First-principles data

Task: estimate the DFT (PBEsol) result for Zr2AuZn (space group P4mm).
Answer: product of resistivity and electron mean free path, averaged over directions 17.86 10⁻¹⁶ Ω m², bulk resistivity × MFP, basal plane 14.02 10⁻¹⁶ Ω m², product of resistivity and electron mean free path along the c direction 39.48 10⁻¹⁶ Ω m², νH 0.349, isotropic aggregate VP 4.343 km s⁻¹ and isotropic aggregate VS 2.092 km s⁻¹

Q: What does DFT (PBEsol) give for AgSO3 (space group P21/m)?
A: The isotropic aggregate VS is 1.898 km s⁻¹ and the θD from elastic constants is 273.8 K.